Calculated properties

Zn4GaSbSe8 [P-4, #81]; r2SCAN+rVV10; crystal density 5.33 g/cm³; decomposition energy ΔEd (compound minus competing phases) 78 meV per atom; E_coh 3.02 eV/atom
Rb3NaSrCl6 [R-3c]; r2SCAN+rVV10; crystal density 2.85 g/cm³; decomposition energy ΔEd (compound minus competing phases) 33 meV per atom; E_coh 3.63 eV/atom
Ca2Al2O5 [Ima2, #46]; r2SCAN; crystal density 3.50 g/cm³; decomposition energy ΔEd (compound minus competing phases) -1 meV per atom; E_coh 6.15 eV/atom; vs experiment: density 3480 kg/m³ (orthorhombic, prepared at 2500 MPa, X-ray density)
Mg9PdSi10P20 [I-4]; r2SCAN; crystal density 2.46 g/cm³; E_coh 3.82 eV/atom
YBi2O4Cl [P4/mmm]; r2SCAN+rVV10; crystal density 7.66 g/cm³; E_coh 5.07 eV/atom
Ni13OsZn6Ga4 [P1, #1]; r2SCAN; crystal density 9.64 g/cm³; decomposition energy ΔEd (compound minus competing phases) 66 meV per atom; E_coh 3.93 eV/atom; DOS at the Fermi level 0.44 per eV per atom
HfTa2O3(PO4)2F2 [Pc]; r2SCAN+rVV10; crystal density 5.13 g/cm³; decomposition energy ΔEd (compound minus competing phases) 21 meV per atom; E_coh 6.61 eV/atom
Mg6Ni3CdZn2Sb3Te6 [P3m1, #156]; r2SCAN+rVV10; crystal density 5.98 g/cm³; decomposition energy ΔEd (compound minus competing phases) 46 meV per atom; E_coh 3.20 eV/atom; DOS at the Fermi level 0.17 per eV per atom
TlSr2MoReTcO12 [P2/c, #13]; r2SCAN; crystal density 5.61 g/cm³; decomposition energy ΔEd (compound minus competing phases) 9 meV per atom; E_coh 5.51 eV/atom
Gd7Ti5O20 [Pmc2_1, #26]; r2SCAN; crystal density 6.37 g/cm³; decomposition energy ΔEd (compound minus competing phases) 41 meV per atom; E_coh 6.96 eV/atom
BaCaMg4N4 [P-3m1, #164]; r2SCAN; crystal density 3.83 g/cm³; decomposition energy ΔEd (compound minus competing phases) 48 meV per atom; E_coh 3.87 eV/atom
orthorhombic Ag2SO4; r2SCAN; crystal density 5.41 g/cm³; decomposition energy ΔEd (compound minus competing phases) -38 meV per atom; E_coh 3.85 eV/atom; vs experiment: density 5450 kg/m³, or 5.45 g/cm³ (302 K)